Calculated properties

Task: estimate the r2SCAN+SOC result for substitutional cadmium on the gold site in CaPd2Au4 (space group I4/mmm, no. 139) (1 in every 16 substituted).
Answer: density of states within about 0.4 eV of the Fermi level 0.327 states/eV per atom

Task: estimate the PBEsol result for LaNiO3 (space group R-3c).
Answer: density of states within about 0.4 eV of the Fermi level 0.396 states/eV per atom, spin polarisation near the Fermi level -10.44 % and largest spin moment on one atom 0.188 μB

Q: What does PBEsol give for Ti2PtPdGa2 (space group P-6m2)?
A: The density of states within about 0.4 eV of the Fermi level is 0.667 states/eV per atom.

Q: What does PBEsol give for Ni substituting for Rh in ScHfIrRh (space group F-43m) (1 in 8)?
A: The density of states within about 0.4 eV of the Fermi level is 0.623 states/eV per atom.

Q: What does HSE06 give for the neutral nickel vacancy (site 1 of 2) in CoPdNi2 (space group I-4m2, no. 119) (32-atom host supercell) (remark: doubtful: the cells may be in different spin or electronic states, so their differences needn't come from the stated change)?
A: The density of states within about 0.4 eV of the Fermi level is 0.309 states/eV per atom, the spin polarisation near the Fermi level is -41.43 %, the net spin moment of the cell is 32.7 μB and the largest spin moment on one atom is 2.321 μB.

Task: estimate the r2SCAN+SOC result for S substituting for Se (6-fold site) in YSc6Se8 (space group I4/mmm) (1 in 16).
Answer: density of states within about 0.4 eV of the Fermi level 0.433 states/eV per atom

Task: estimate the r2SCAN result for W substituting for Mo in MoNi5 (space group F-43m) (1 in 4).
Answer: density of states within about 0.4 eV of the Fermi level 0.911 states/eV per atom

Q: What does PBEsol give for Sn3Si5C3Ge5 (space group Pm, no. 6)?
A: The density of states within about 0.4 eV of the Fermi level is 0.106 states/eV per atom.

Q: What does r2SCAN+SOC give for Au3Zn13 (space group Amm2, no. 38)?
A: The density of states within about 0.4 eV of the Fermi level is 0.293 states/eV per atom.

Task: estimate the LDA result for Br substituting for B (3-fold site) in Ti3B4 (space group Immm) (25% Br).
Answer: density of states within about 0.4 eV of the Fermi level 0.390 states/eV per atom

Q: What does WC give for a neutral molybdenum-on-titanium antisite defect (next to 4 Mo, 6 Si and 2 Ti) in Ti2TaMoSi4 (space group Pmm2, no. 25) (32-atom host supercell)?
A: The density of states within about 0.4 eV of the Fermi level is 0.552 states/eV per atom.

Task: estimate the PBEsol result for Zr5Rh2Pt (space group Fmmm).
Answer: density of states within about 0.4 eV of the Fermi level 1.118 states/eV per atom

Q: What does PBEsol give for substitutional platinum on the vanadium site in MgV2O4 (space group I4_1/amd, no. 141) (1 in every 8 substituted) (remark: doubtful: the cell isn't fully relaxed)?
A: The density of states within about 0.4 eV of the Fermi level is 0.583 states/eV per atom, the spin polarisation near the Fermi level is -3.64 %, the net spin moment of the cell is 1.441 μB and the largest spin moment on one atom is 1.552 μB.

Q: What does optB88-vdW give for substitutional lutetium on the palladium site in Cu3Au-type PdCu3 (1 in every 8 substituted)?
A: The density of states within about 0.4 eV of the Fermi level is 0.335 states/eV per atom.

Task: estimate the PBEsol result for a neutral Ti vacancy (14-fold site) in Ti4GaC2 (space group Cmcm) (42-atom cell).
Answer: density of states within about 0.4 eV of the Fermi level 0.545 states/eV per atom

Task: estimate the HSE06 result for substitutional silicon on the germanium site in Mg2YCu2Ge2 (space group R-3m, no. 166) (1 in every 14 substituted).
Answer: density of states within about 0.4 eV of the Fermi level 0.165 states/eV per atom

Q: What does HSE06 give for substitutional tantalum on the platinum site in 1T-PtSe2 (space group P-3m1, no. 164) (1 in every 18 substituted)?
A: The density of states within about 0.4 eV of the Fermi level is 0.204 states/eV per atom.

Q: What does vdW-DF-cx give for substitutional magnesium on the molybdenum site (6-fold site) in Mo3B2 (space group P4/mbm, no. 127) (doped with 16.7% magnesium)?
A: The density of states within about 0.4 eV of the Fermi level is 0.349 states/eV per atom.

Q: What does TASK give for the neutral strontium vacancy in Sr2Mg4Sn3Bi (space group P-4m2, no. 115) (30-atom host supercell)?
A: The density of states within about 0.4 eV of the Fermi level is 0.248 states/eV per atom.

Q: What does PBEsol give for the neutral aluminum vacancy (next to 4 Al, 2 Cu, 6 Ni and 2 Ti) in TiNi2CuAl2 (space group Amm2, no. 38) (24-atom host supercell)?
A: The density of states within about 0.4 eV of the Fermi level is 0.648 states/eV per atom.

Q: What does HSE06 give for Ca2LaAlN (space group Cmmm, no. 65)?
A: The density of states within about 0.4 eV of the Fermi level is 0.578 states/eV per atom.

Q: What does LDA give for substitutional indium on the tin site in Mg7Sn (space group I4/mmm, no. 139) (1 in every 9 substituted)?
A: The density of states within about 0.4 eV of the Fermi level is 0.397 states/eV per atom.

Task: estimate the AM05 result for the neutral titanium vacancy in G-phase Ti6Ni7Al16 (29-atom host supercell).
Answer: density of states within about 0.4 eV of the Fermi level 0.504 states/eV per atom

Task: estimate the HSE06 result for a neutral Pt vacancy (next to 3 Al, 5 Cu and 3 Pt) in Pt4Cu3Al3 (space group P1) (30-atom cell).
Answer: density of states within about 0.4 eV of the Fermi level 0.298 states/eV per atom

Task: estimate the PBEsol result for AlB2-type ZrB2 (space group P6/mmm).
Answer: density of states within about 0.4 eV of the Fermi level 0.093 states/eV per atom

Task: estimate the r2SCAN+rVV10+SOC result for a neutral Al-on-Sn antisite (site 3 of 3) in Sr2Ag3AlSn4 (space group P-4m2) (30-atom cell).
Answer: density of states within about 0.4 eV of the Fermi level 0.277 states/eV per atom

Task: estimate the r2SCAN+SOC result for Ca2Pt7GaSi3 (space group I-4m2, no. 119).
Answer: density of states within about 0.4 eV of the Fermi level 0.271 states/eV per atom

Q: What does r2SCAN give for a neutral iridium-on-aluminum antisite defect (11-fold site) in HfIrAl5 (space group P4/mmm, no. 123) (56-atom host supercell)?
A: The density of states within about 0.4 eV of the Fermi level is 0.293 states/eV per atom.

Q: What does TASK give for a neutral aluminum-on-rhodium antisite defect in Hf2RhAl3 (space group R-3m, no. 166) (24-atom host supercell)?
A: The density of states within about 0.4 eV of the Fermi level is 0.571 states/eV per atom.

Task: estimate the WC result for Ni2AlSi2Ge (space group P2_1, no. 4).
Answer: density of states within about 0.4 eV of the Fermi level 0.226 states/eV per atom

Task: estimate the LDA result for a neutral Ge vacancy in GeSi3C3Sn (space group Pm) (32-atom cell).
Answer: density of states within about 0.4 eV of the Fermi level 0.112 states/eV per atom

Q: What does r2SCAN give for substitutional sulfur on the carbon site (site 3 of 3) in TaNb5C6 (space group P-3m1, no. 164) (1 in every 24 substituted)?
A: The density of states within about 0.4 eV of the Fermi level is 0.305 states/eV per atom.